Simulation summary

Task: estimate the HSE06 (relaxed in HSE06) result for interstitial H in amorphous Ga-Zn oxide (Ga:Zn = 1:5) (mean over samples, Fermi level at the conduction band minimum, against ½H2) (remark: a learned potential made the glass; not checked against measurements).
Answer: formation energy at the most stable site in charge state +1 -0.82 eV and formation energy at the energetically preferred site for net charge -1, taking only the hydride form for the -1 state 0.26 eV

Q: What does r2SCAN give for an O vacancy in amorphous In-Ga oxide (In:Ga = 1:5) (180-atom sample no. 7, Fermi level at the conduction band minimum, against ½O2) (remark: a learned potential made the glass; not checked against measurements)?
A: The formation energy at the most stable site in charge state +2 is 2.63 eV and the formation energy at the most stable site in charge state 0 is 3.07 eV.

Q: What does DD-PBE0 give for interstitial H in amorphous In-Ga-Zn oxide (In:Ga:Zn = 1:3:6) (154-atom sample no. 6, Fermi level at the conduction band minimum, against ½H2) (remark: a learned potential made the glass; not checked against measurements)?
A: The formation energy at the most stable site in charge state +1 is -0.25 eV, the formation energy at the energetically preferred site for net charge -1, taking only the hydride form for the -1 state is 0.09 eV and the formation energy at the energetically preferred site for a hydroxyl beside a pair of trapped electrons, net charge -1 is -0.55 eV.

Task: estimate the HSE06 (relaxed in HSE06) result for H_i in a-In-Ga-Zn-O (In:Ga:Zn = 1:1:2) (model 3 (162 atoms/cell), Fermi level at EC, reservoir ½H2) (remark: a learned potential made the glass; not checked against measurements; includes a lasting rearrangement of the glass).
Answer: formation energy at the energetically preferred site for a hydroxyl beside a pair of trapped electrons, net charge -1 0.54 eV

Q: What does HSE06 (relaxed in HSE06) give for oxygen vacancy in 1:4:1 amorphous In-Ga-Zn oxide (In:Ga:Zn cation ratio) (model 2 (174 atoms/cell), Fermi level at EC, reservoir ½O2) (remark: a learned potential made the glass; not checked against measurements)?
A: The formation energy at the most stable site in charge state +2 is 3.05 eV and the formation energy at the most stable site in charge state 0 is 2.68 eV.

Q: What does HSE06 (relaxed in HSE06) give for interstitial H in amorphous In-Ga-Zn oxide (In:Ga:Zn = 1:1:4) (mean over samples, Fermi level at the conduction band minimum, against ½H2) (remark: a learned potential made the glass; not checked against measurements)?
A: The formation energy at the most stable site in charge state +1 is -0.97 eV and the formation energy at the energetically preferred site for net charge -1, taking only the hydride form for the -1 state is 0.57 eV.

Q: What does HSE06 (relaxed in HSE06) give for oxygen vacancy in 2:1:1 amorphous In-Ga-Zn oxide (In:Ga:Zn cation ratio) (model 8 (171 atoms/cell), Fermi level at EC, reservoir ½O2) (remark: a learned potential made the glass; not checked against measurements)?
A: The formation energy at the most stable site in charge state +2 is 1.73 eV and the formation energy at the most stable site in charge state 0 is 2.33 eV.

Task: estimate the HISS result for an O vacancy in amorphous In-Ga oxide (In:Ga = 3:1) (180-atom sample no. 5, Fermi level at the conduction band minimum, against ½O2) (remark: a learned potential made the glass; not checked against measurements; corrected for the glass's own relaxation).
Answer: formation energy at the most stable site in charge state +2 1.71 eV

Task: estimate the HISS result for V_O in a-In-Zn-O (In:Zn = 1:1) (model 2 (162 atoms/cell), Fermi level at EC, reservoir ½O2) (remark: a learned potential made the glass; not checked against measurements).
Answer: formation energy at the most stable site in charge state +2 2.39 eV and formation energy at the most stable site in charge state 0 2.25 eV

Q: What does HSE06 (relaxed in HSE06) give for oxygen vacancy in 3:1:1 amorphous In-Ga-Zn oxide (In:Ga:Zn cation ratio) (model 7 (168 atoms/cell), Fermi level at EC, reservoir ½O2) (remark: a learned potential made the glass; not checked against measurements)?
A: The formation energy at the most stable site in charge state +2 is 1.66 eV and the formation energy at the most stable site in charge state 0 is 2.37 eV.

Q: What does HSE06 give for V_O defect in amorphous InGaZnO4 with a low density of 5.53 g/cm³ (model 8 (168 atoms/cell), Fermi level at EC, reservoir ½O2) (remark: a learned potential made the glass; not checked against measurements)?
A: The formation energy at the most stable site in charge state +2 is 2.86 eV and the formation energy at the most stable site in charge state 0 is 2.60 eV.

Q: What does r2SCAN give for H_i in a-In-Ga-Zn-O (In:Ga:Zn = 3:2:1) (model 4 (174 atoms/cell), Fermi level at EC, reservoir ½H2) (remark: a learned potential made the glass; not checked against measurements)?
A: The formation energy at the most stable site in charge state +1 is -1.39 eV and the formation energy at the energetically preferred site for net charge -1, taking only the hydride form for the -1 state is 1.00 eV.